DFT results

half-Heusler IrTiAs (F4̄3m) | r2SCAN, of the electrons alone, at long wavelengths | refr. index 4.115 | birefringence Δn 0.000
Ca3B2N4 (Pm-3m) | r2SCAN, of the electrons alone, at long wavelengths | refr. index 2.014 | birefringence Δn 0.000
Pb2CdTeO6 (R-3) | r2SCAN, of the electrons alone, at long wavelengths | refr. index 2.290 | birefringence Δn 0.003
bismuth orthotantalate (BiTaO₄) (P2/c) | r2SCAN, of the electrons alone | refr. index 2.394 | birefringence Δn 0.205
BeB₂Se₄ (I4̄) | r2SCAN, of the electrons alone | refr. index 2.654 | birefringence Δn 0.050
TiHfCa₂O₆ (P2₁/c) | r2SCAN, of the electrons alone, at long wavelengths | refr. index 2.181 | birefringence Δn 0.017
Ga₄GeSiS₂ (I4̄) | r2SCAN, of the electrons alone, at long wavelengths | refr. index 3.262 | birefringence Δn 0.139
CsYS₂O₆ (Pa3̄) | r2SCAN, of the electrons alone, at long wavelengths | refr. index 1.741 | birefringence Δn 0.000
bismuth platinate pyrochlore | PBEsol, of the electrons alone, at long wavelengths | refr. index 3.160 | birefringence Δn 0.000
Sn₃SeS₂ (P2₁/c) | r2SCAN, of the electrons alone, at long wavelengths | refr. index 3.438 | birefringence Δn 0.195
Na4Al3Si3O12(NO3) (Ccc2) | r2SCAN, of the electrons alone, at long wavelengths | refr. index 1.486 | birefringence Δn 0.037
zirconium titanate (ZrTiO₄) (Pnc2) | r2SCAN, of the electrons alone, at long wavelengths | refr. index 2.333 | birefringence Δn 0.185 [measured: ZrTiO4 (Pbcn): refractive index 2.2 (film, at 500 nm)]
niobium oxydiiodide (NbOI₂) (P1̄) | r2SCAN, of the electrons alone | refr. index 2.636 | birefringence Δn 0.642
RhAlO₃ (P6₃/mmc) | r2SCAN, of the electrons alone | refr. index 2.411 | birefringence Δn 0.540
RbB₂F₇ (Cm) | r2SCAN, of the electrons alone, at long wavelengths | refr. index 1.297 | birefringence Δn 0.009
NbSbO4 (C2/c) | HSE06, of the electrons alone, at long wavelengths | refr. index 2.349 | birefringence Δn 0.257 [measured: NbSbO4 (stibiocolumbite, Pna21): refractive index 2.419 (at 589 nm, middle principal value, natural mineral, may contain Ta)]
ReCdCO₆ (P1̄) | r2SCAN, of the electrons alone, at long wavelengths | refr. index 1.698 | birefringence Δn 0.129
tungsten(V) oxytribromide (WOBr₃) (Immm) | r2SCAN, of the electrons alone, at long wavelengths | refr. index 2.402 | birefringence Δn 0.649
TaSmSr₂O₆ (P2₁/c) | r2SCAN, of the electrons alone, at long wavelengths | refr. index 2.023 | birefringence Δn 0.013
ScLi₄TeBr₅ (C2/m) | HSE06, of the electrons alone, at long wavelengths | refr. index 1.995 | birefringence Δn 0.293
neodymium orthotantalate (NdTaO₄) (P2₁/c) | r2SCAN, of the electrons alone, at long wavelengths | refr. index 2.159 | birefringence Δn 0.046
lithium silicofluoride (Li₂SiF₆) (P3̄m1) | r2SCAN, of the electrons alone, at long wavelengths | refr. index 1.272 | birefringence Δn 0.013
AgTaO3 (R-3c) | r2SCAN, of the electrons alone | refr. index 2.432 | birefringence Δn 0.007
BiO(HCO₂) (Cmme) | r2SCAN, of the electrons alone, at long wavelengths | refr. index 1.980 | birefringence Δn 0.347
Mg₂NaSe₂Cl (Cmc2₁) | r2SCAN, of the electrons alone, at long wavelengths | refr. index 1.851 | birefringence Δn 0.101
Li₂NaBr₃ (Cc) | r2SCAN, of the electrons alone, at long wavelengths | refr. index 1.598 | birefringence Δn 0.022
LaB₂O₄Cl (P1̄) | r2SCAN, of the electrons alone, at long wavelengths | refr. index 1.805 | birefringence Δn 0.055
BiAcO₂Se (Cm) | r2SCAN, of the electrons alone, at long wavelengths | refr. index 2.628 | birefringence Δn 0.326
WSc₂O₆ (Pbcn) | r2SCAN, of the electrons alone, at long wavelengths | refr. index 2.247 | birefringence Δn 0.058
TiZrSr₂O₆ (P2₁/c) | r2SCAN, of the electrons alone, at long wavelengths | refr. index 2.200 | birefringence Δn 0.009
Li3NbO4 (Pmn21) | r2SCAN, of the electrons alone, at long wavelengths | refr. index 1.753 | birefringence Δn 0.061
LiAlC₂N₄ (C2/c) | r2SCAN, of the electrons alone, at long wavelengths | refr. index 1.861 | birefringence Δn 0.542